DFT results

When the (110) surface of SnSi3 [C2/m] (7.7 Å film, hydrogen-capped) is calculated with DFT (PBEsol), the CBM depth below vacuum is 3.44 eV.

We ran AM05 on In2SeS [P4/mmm] and found that its N(E) within ~0.4 eV of EF is 0.450 states/eV per atom.

When an atomically thin sheet of CdI2-type platinum(IV) oxide (3 layers thick) is calculated with vdW-DF-C09, the cleaving energy is 0.65 J/m^2.

We ran DFT-LDA on a neutral vacancy on the titanium sublattice in B2 TiRu (32-atom supercell, Ru-rich conditions) (remark: doubtful: it includes the strain energy of another functional's geometry) and found that its formation energy E_f is 2.98 eV.

In the lab, MoSe2 (P63/mmc) shows a band gap of 1.1 eV (n-type). We ran GFN1-xTB (tight binding) on 2H-molybdenum diselenide (biaxially strained by +3.6% in the (0001) plane) and found that its theoretical largest Eg near the Fermi energy is 1.046 eV and its theoretical gap between the highest occupied and lowest unoccupied levels is 1.046 eV.

When monoclinic GeSi2N4 [P21/m, no. 11] is calculated with HSE06+D3(BJ), the theoretical largest Eg near the Fermi energy is 5.075 eV and the theoretical gap between the highest occupied and lowest unoccupied levels is 5.075 eV.

When orthorhombic VOClBr [Imm2, no. 44] is calculated with PBE+D3(BJ), the net magnetic moment μ is 0.25 μB/atom.

When monoclinic Ga6P2As3Sb [Cm, no. 8] is calculated with DFT (PBE), the length of lattice vector a is 17.70 Å, the unit cell dimension b is 4.061 Å, the unit-cell edge length c is 8.124 Å, the density is 4.830 g/cm3, the mean nearest-neighbor separation is 2.458 Å and the interaxial angle β in the conventional cell is 103.3 deg.

When a neutral vacancy on the nitrogen sublattice in rhombohedral ScGaN2 [R-3m, no. 166] (relative to the pure elements, supercell of 28 atoms) is calculated with DFT (PBEsol), the formation energy E_f is 3.32 eV.

When an atomically thin sheet of monoclinic Bi3SbTe6 [Pm, no. 6] (2 layers thick) is calculated with DFT-LDA, the CBM depth below vacuum is 4.74 eV.

We ran optB88-vdW on a neutral vacancy on the strontium sublattice (next to 12 Sr) in rhombohedral BaSr4 [R-3m, no. 166] (35-atom supercell, Sr-rich conditions) (remark: doubtful: it includes the strain energy of another functional's geometry) and found that its formation energy E_f is 1.63 eV.

When a sheet of MoReSe4 [Cm] (1 layer) is calculated with PET-OMAD-S (machine-learned potential) (remark: doubtful: it includes the strain energy of another functional's geometry), the formation energy from the elements is -0.43 eV atom⁻¹.

When orthorhombic RuIrNiCu [Pmm2, no. 25] is calculated with DFT (PBE), the formation energy from the elements is 0.07 eV atom⁻¹.

When substitutional cobalt on the chromium site in spinel cadmium chromium sulfide [Fd-3m, no. 227] (12.5% Co doping) is calculated with LAK, the net μ_spin per cell is 23 μB and the largest local magnetic moment (spin contribution) is 3.075 μB.

When the (11-20) rhombohedral Y2ScInN4 surface [R3m, no. 160] (5.0 Å thick) is calculated with DFT (PBEsol), the ionization potential is 3.58 eV.

When neutral antisite tin on the silicon sublattice in tetragonal SnSi4C5 [I-4, no. 82] (relative to the pure elements, supercell of 30 atoms) is calculated with DFT (PBEsol), the formation energy E_f is 2.68 eV.